| formula | symmetry | method | mean electronic dielectric constant ε_∞ | direction-averaged n(0) |
|---|---|---|---|---|
| ordered Ba0.2Sr0.8O | No. 12 | r2SCAN+D3(BJ) | 3.610 | 1.900 |